DFT results

r2SCAN+rVV10 predicts that tetragonal Sn₅Ge₃O₈ (#99) (+1.5% biaxial strain in the (001) plane, other dimensions held) has an electron effective mass m* of 0.27 m0.

LAK predicts that trigonal radium bismuth oxide (RaBi₂O₆) (#162) (on the lattice of RaSb2O6) has an electron effective mass m* of 0.40 m0.

GAM predicts that C5H9Br4Hg2NO2 (P1) has an electron effective mass m* of 0.75 m0.

DFT (r2SCAN) gives orthorhombic Ba₂ScBiTi₂O₉ (#65) (remark: doubtful) an electron effective mass m* of 0.66 m0.

r2SCAN+rVV10 gives Ba2MnS3 (Pnma) (remark: not the ground state) an electron effective mass m* of 1.30 m0.

DFT (r2SCAN) predicts that GeS2 (I-42d) (+1% biaxial strain in the (100) plane) has an electron effective mass m* of 0.90 m0.

DFT-PBEsol gives monoclinic yttrium scandium gallium nitride (Y₆ScGaN₈) (#10) (+3% biaxial strain in the (001) plane) (remark: doubtful: the gap is so narrow that the bands may be inverted) an electron effective mass m* of 0.20 m0.

rev-vdW-DF2 gives orthorhombic PF₃ (#40) (-1.5% biaxial strain in the (100) plane) an electron effective mass m* of 2.10 m0.

hybrid DFT (HSE06) predicts that trigonal titanium tin zirconium sulfide (Ti₂SnZrS₈) (#156) has an electron effective mass m* of 0.80 m0.

HISS gives triclinic GaSeS (#1) an electron effective mass m* of 0.30 m0.

DFT (r2SCAN) gives cubic Sr₂WCdO₆ an electron effective mass m* of 2.13 m0.

LDA+U predicts that trigonal calcium copper telluride (CaCu₂Te₂) (#164) has an electron effective mass m* of 0.40 m0.